First-principles data

r²SCAN predicts that GeMnOTh (P4/nmm) has a lattice mismatch strain on Fe(001) (best symmetry-preserving match) of 0.6 %, a minimum matching area on Fe(001) within 2% lattice mismatch of 16 Å², a lattice mismatch strain with Fe(001) for the best simple match that retains symmetry of 0.6 % and a misfit strain for the best simple lattice match to Fe(001) of 0.6 %.